Calculated properties

MnFe2CoNi6 in P21/m | DFT (PBEsol) | near-Fermi-level density of states (DOS, window half-width ≈ 0.4 eV): 0.936 states/eV per atom | spin polarization P close to the Fermi level: -31.36 % | highest spin magnetic moment among all atomic sites: 3.106 Bohr magnetons | energy of mixing ΔE_mix (reference states: MnFe3Ni6 and MnCo3Ni6, both in space group P21/m): -11.88 meV/atom